ωB97M-V//ωB97X-D3(BJ) run on the gas-phase ion-pair formation e⁻ + SbHBr2 → SbHBr⁺ + Br⁻ + e⁻ (remark: not checked against measurements) finished: reaction threshold energy from thermochemistry at 0 K = 7.74 eV
PBE0-D3(BJ)//ωB97X-D3(BJ) run on the gas-phase dissociative electron attachment e⁻ + Zn(SiCl3)Cl → Zn(SiCl3)⁻ + Cl (remark: not checked against measurements) finished: reaction threshold energy from thermochemistry at 0 K = 2.07 eV
PBE0-D3(BJ)//ωB97X-D3(BJ) run on the gas-phase dissociative ionization e⁻ + Ta(OEt)3 → Ta(OEt)2⁺ + OEt + 2 e⁻ (remark: not checked against measurements; a ground state's spin is unsure; a structure keeps a stray imaginary mode) finished: reaction threshold energy from thermochemistry at 0 K = 11.02 eV
CCSD(T)//ωB97X-D3(BJ) run on gas-phase dissociative electron attachment e⁻ + Te(SiMe3)2 → Te(SiMe3)⁻ + SiMe3 (remark: not checked against measurements) finished: reaction threshold energy from thermochemistry at 0 K = 0.72 eV
r2SCAN-D4//ωB97X-D3(BJ) run on the gas-phase dissociative electron attachment e⁻ + WEtF5 → WEtF4 + F⁻ (remark: not checked against measurements) finished: reaction threshold energy from thermochemistry at 0 K = 1.32 eV
r2SCAN-D4//ωB97X-D3(BJ) run on gas-phase DEA reaction ZrI4 + e⁻ → ZrI3 + I⁻ (remark: not checked against measurements) finished: reaction threshold energy from thermochemistry at 0 K = 0.41 eV
PBE0-D3(BJ)//ωB97X-D3(BJ) run on gas-phase reaction e + CH3CHF2 → CHF2CH2 + H⁺ + 2e, parent molecule: 1,1-difluoroethane finished: reaction threshold energy from thermochemistry at 0 K = 17.94 eV
PBE0-D3(BJ)//ωB97X-D3(BJ) run on the gas-phase dissociative electron attachment e⁻ + HfCp(OH)2 → HfCp(OH) + OH⁻ (remark: not checked against measurements) finished: reaction threshold energy from thermochemistry at 0 K = 3.87 eV